vertical stack of monolayer HfS2 (top) and polar monolayer CuInP2Se6 (bottom), √3×√3 on 1×1 cells, rotated by 30°, the polar layer strained to fit, as the polar layer's dipole switches from away from HfS2 to toward it by HSE06 on r2SCAN+rVV10 geometries (remark: not checked against measurements) -> shift of the HfS2 valence band maximum relative to that of the polar layer -0.325 eV, change in conduction band offset (HfS2 CBM minus polar-layer CBM) -0.337 eV, shift in mean atomic-site electrostatic potential of HfS2 with respect to that of the polar layer 0.335 V